Computed values

compound; symmetry; system; functional; remark; defect formation enthalpy ΔH_f [eV]
monoclinic ordered Hf₀.₅Ti₁.₅CSi; Pm; point defect V_Ti⁰ (site 3 of 3), 32-atom supercell, referenced to the pure elements; TM; doubtful: it includes the strain energy of another functional's geometry; 4.78
trigonal WMo₂VTe₈; P3m1; point defect Teᵢ⁰, 36-atom supercell, referenced to the pure elements; r2SCAN+rVV10; doubtful: the cells may differ in a second way, such as a distortion that only some of them made, so their differences needn't come from the stated change; 1.84
rhombohedral In₄GaAl₂As₇; R3m; point defect As_In⁰ (site 2 of 4), 42-atom supercell, referenced to the pure elements; PBEsol; -; 1.54
TaNb7As3P5; C2; neutral As vacancy (next to 4 Nb and 2 Ta), 32-atom cell, from the pure elements; SOGGA; doubtful: it includes the strain energy of another functional's geometry; 4.36
Sn3Ge2Si7; Cm; neutral Si vacancy (site 3 of 7), 36-atom cell, from the pure elements; AM05; doubtful: it includes the strain energy of another functional's geometry; 0.16
trigonal InGa₅Sb₆; P3m1; point defect V_Ga⁰ (site 5 of 5), 36-atom supercell, referenced to the pure elements; r2SCAN+D4; doubtful; 2.26
tetragonal CaNiSi₃; I4mm; point defect V_Ca⁰, 25-atom supercell, referenced to the pure elements; PBEsol; -; 3.22
orthorhombic TiSi; Cmmm; point defect V_Ti⁰, titanium-rich, 32 atoms/cell; r2SCAN+rVV10; -; 1.57